Within DFT (r2SCAN), an O atom (bonded to 2 In and 2 Zn; 3.26 Å from the defect) at an O vacancy holding one H (charge +1; as H on metal; the missing O was bonded to 2 In and 2 Zn; nearest metals In at 2.0 Å, Zn at 2.2 Å, In at 2.3 Å, Zn at 2.6 Å and In at 3.4 Å) in amorphous In-Ga-Zn oxide (In:Ga:Zn = 4:2:3) (remark: such values missed their lab check; a learned potential made the glass; the sign means little, as η is near 1) is found to have a ¹⁷O quadrupolar coupling constant C_Q of -0.75 MHz and an electric field gradient asymmetry parameter of 0.97.
Within transition-state theory on r²SCAN+rVV10, the reaction C=C + HF → C(F)-CH of one molecule with one C=C bond in hydrogenated amorphous carbon with 36 atomic percent hydrogen (simulated as C₉₆H₅₄) (at one 1.32 Å bond picked as typical, with the attacked C bonded to 3 C, and the double bond's other C to 3 C at angles of 116° and 126° to the bond) (remark: not checked against measurements; the glass is a bond-switching model; no tunnelling or back reaction) is found to have a base-10 logarithm of the ZPE-inclusive rate prefactor in s⁻¹ at 900 °C of 11.9.
Within r²SCAN+rVV10//rev-vdW-DF2, PO/C54-TiSi₂(111) (Si-terminated) (remark: the same calculation in rev-vdW-DF2 missed its lab check) is found to have a ΔE_f (vs. H₂O(g), PH₃(g), H₂(g)) of -0.84 eV.
the reaction MoH2Cp2(g) + 2 SiCl4(g) + 4 H2(g) → MoSi2(s) + 2 CpH(g) + 8 HCl(g) was studied in rev-vdW-DF2 (remark: this method missed its lab check, putting depositions too far uphill), where its ΔE_rxn (electronic) equals 4.71 eV, its Δ_rG at 200 °C, p_i = 1 bar for every gas equals 2.38 eV, its Δ_rG at 300 °C, p_i = 1 bar for every gas equals 1.87 eV and its Δ_rG at 400 °C, p_i = 1 bar for every gas equals 1.38 eV.